Simulation summary

Task: estimate the DFT (r2SCAN) result for a (001) slab of indium(I) iodide (InI) (about 12 Å thick).
Answer: electron affinity (EA) 3.52 eV

Task: estimate the PBE+D3(BJ) result for a nanosheet of Hg3AsSe4I (space group P63mc) (2 layers) (remark: doubtful).
Answer: electron affinity (EA) 4.05 eV

Q: What does hybrid DFT (HSE06) give for the (100) surface of GaPO4 (space group I-4) (9.9 Å film)?
A: The electron affinity (EA) is 4.65 eV.

Task: estimate the DFT (PBEsol) result for the (10-10) surface of hexagonal-diamond Ge (space group P63/mmc) (10.4 Å film, hydrogen-capped).
Answer: electron affinity (EA) 3.64 eV

Task: estimate the DFT (PBEsol) result for the (010) surface of Cd2ZnSeTe2 (space group Imm2) (6.5 Å film).
Answer: electron affinity (EA) 3.94 eV

Task: estimate the DFT (PBE) result for the (100) surface of GaAl4P3As2 (space group Imm2) (7.9 Å film).
Answer: electron affinity (EA) 4.17 eV

Q: What does DFT (PBEsol) give for a neutral S antisite on the W site in a sheet of tungsten disulfide (WS2) (36-atom cell)?
A: The electron affinity (EA) is 4.84 eV.

Task: estimate the PBE+D3(BJ) result for a nanosheet of ordered Bi2Se0.5Te2.5 (space group P2/m) (2 layers).
Answer: electron affinity (EA) 4.52 eV

Q: What does optB88-vdW give for a sheet of BN (space group Fmm2) (1 layer)?
A: The electron affinity (EA) is 1.48 eV.
When BN (cubic, F-43m) is measured, the electron affinity is -0.3 eV.

Q: What does DFT (PBEsol) give for the (110) surface of InTe (space group C2/m) (8.3 Å film)?
A: The electron affinity (EA) is 4.79 eV.

Q: What does DFT (PBEsol) give for the (11-20) surface of BeZn2S3 (space group P3m1) (7.3 Å film)?
A: The electron affinity (EA) is 3.22 eV.

Task: estimate the DFT-LDA result for zincblende aluminum arsenide(110) surface (4.1 Å film).
Answer: electron affinity (EA) 3.96 eV
Measurements on AlAs (F-43m) find an electron affinity of 3.5 eV (approximate value).